First-principles data

Q: What does vdW-DF2 give for Ru(EtCp)2 adsorbed on Ir(111), with a quarter layer of O in fcc hollows (2×2) (coverage 0.98 per nm², intact) (remark: not checked against measurements; partly dissociated, with a bond stretched by over 18%)?
A: The adsorption energy (negative if bound) is -1.09 eV.

Q: What does RPBE//rev-vdW-DF2 give for CF2O on Cu(111) (remark: the same calculation in rev-vdW-DF2 missed its lab check)?
A: The adsorption energy (negative if bound) is 0.10 eV and the formation energy (against H2O(g), CH4(g), HF(g) and H2(g)) is 3.09 eV.

Task: estimate the rev-vdW-DF2 result for MeSO3H adsorbed on bare TiN(100) (coverage 0.86 per nm², intact) (remark: the same calculation in r2SCAN+rVV10 missed its lab check; at best metastable, as a reacted form is lower in r2SCAN+rVV10).
Answer: adsorption energy (negative if bound) -0.81 eV

Q: What does r2SCAN+rVV10 give for adsorbed F atom on the bare (110) surface of molybdenum (coverage 0.89 per nm²) (remark: this method missed its lab check)?
A: The adsorption energy (negative if bound) is -5.15 eV and the adsorption energy (against half a free F2 molecule) is -4.29 eV.

Q: What does RPBE//rev-vdW-DF2 give for SiH3N(CH3)2 adsorbed on Si-terminated ZrSi2(021) (axes c < a < b) (remark: the same calculation in rev-vdW-DF2 missed its lab check)?
A: The adsorption energy (negative if bound) is 0.15 eV and the formation energy (against CH4(g), NH3(g), SiH4(g) and H2(g)) is 2.28 eV.

Task: estimate the optB88-vdW//rev-vdW-DF2 result for Al(CH3)2Cl/γ-TiAl(110) (Al-terminated) (remark: the same calculation in rev-vdW-DF2 missed its lab check).
Answer: adsorption energy (negative if bound) -1.29 eV and formation energy (against Al(s), CH4(g), HCl(g) and H2(g)) -1.36 eV

Q: What does RPBE-D3//r2SCAN+rVV10 give for H2Se on an a-HfO2 surface with an OH density of 6.7 nm⁻² (coverage 0.84 per nm², intact) (remark: not checked against measurements; one small patch, and a learned potential made the glass)?
A: The adsorption energy (negative if bound) is -0.58 eV.

Q: What does RPBE-D3//r2SCAN+rVV10 give for HNEt2 adsorbed on bare Ge(100), with buckled dimers (p(2×2)) (coverage 0.78 per nm², intact) (remark: the same calculation in r2SCAN+rVV10 missed its lab check)?
A: The adsorption energy (negative if bound) is -1.20 eV.

Task: estimate the HSE06-D3//r2SCAN+rVV10 result for NH2 adsorbed on chlorinated rutile TiO2(110), with 2.6 terminal Cl and 2.6 bridging Cl per nm² (coverage 0.87 per nm², intact) (remark: not checked against measurements; depends on the slab's thickness).
Answer: adsorption energy (negative if bound) -1.48 eV

Task: estimate the rev-vdW-DF2 result for NEt3 adsorbed on bare β-Mo2N(001) (coverage 0.69 per nm², intact) (remark: the same calculation in r2SCAN+rVV10 missed its lab check; the surface is metastable, as it has a lower form).
Answer: adsorption energy (negative if bound) -1.29 eV

Task: estimate the rev-vdW-DF2//r2SCAN+rVV10 result for GaEt3 adsorbed on Si(100)-(2×1), with one OH and one H on each dimer, and every OH on the same side of the row (coverage 0.85 per nm², intact) (remark: not checked against measurements).
Answer: adsorption energy (negative if bound) -0.89 eV

Task: estimate the r2SCAN+rVV10 result for SiCl4 adsorbed on bare α-Al2O3(0001) (coverage 0.73 per nm², intact) (remark: not checked against measurements; at best metastable, as a reacted form is lower in r2SCAN+rVV10).
Answer: adsorption energy (negative if bound) -0.71 eV

Q: What does vdW-DF2 give for Ru(EtCp)2 adsorbed on bare cubic TaN(100), distorted (coverage 0.65 per nm², intact) (remark: the same calculation in r2SCAN+rVV10 missed its lab check; the thin slab distorts; the surface is metastable, as it has a lower form)?
A: The adsorption energy (negative if bound) is -0.74 eV.

Q: What does RPBE//rev-vdW-DF2 give for CH3CCH adsorbed on the Al-terminated θ-CuAl2(001) surface (remark: the same calculation in rev-vdW-DF2 missed its lab check)?
A: The adsorption energy (negative if bound) is -1.58 eV and the formation energy (against CH4(g) and H2(g)) is 3.38 eV.

Q: What does optB88-vdW//rev-vdW-DF2 give for WOI adsorbed on Si-terminated tetragonal WSi2(112) (remark: the same calculation in rev-vdW-DF2 missed its lab check)?
A: The adsorption energy (negative if bound) is -6.15 eV and the formation energy (against W(s), HI(g), H2O(g) and H2(g)) is -2.35 eV.

Task: estimate the ωB97M-V//r2SCAN+rVV10 result for AlMe2Cl adsorbed on a free monolayer of MoS2, with one top S in 16 missing (coverage 0.72 per nm², intact) (remark: not checked against measurements; counts from the monomer, though the vapour can be largely dimers).
Answer: adsorption energy (negative if bound) -0.77 eV